Calculated properties

Within RPBE at r2SCAN's lattice, N on O's site next to Sc on Hf's site in HfO2 (space group Pca21) (charge +3, at a 3-fold site of O, C1 symmetry) is found to have an average distance between the defect N atom and 2 neighboring O atoms of 1.372 Å.